## SnHfCa2PN3 (space group Pm, No. 6)
MACE-MPA-0 (machine-learned potential) results
remark: without LO-TO splitting
highest phonon wavenumber at q = 0 (without LO–TO splitting): 559 1/cm

## Nb2Ni2Si3Ge (space group P4mm, No. 99)
optPBE-vdW results
electronic density of states near the Fermi level (within about 0.2 eV): 0.699 states/eV per atom

## MoVB2 (space group Cc, No. 9)
PET-OMat-S (machine-learned potential) results
B_0: 280 GPa

## Cs2RbNbOF5 (space group I4mm)
DFT-LDA results
theoretical electronic band gap: 0.0 eV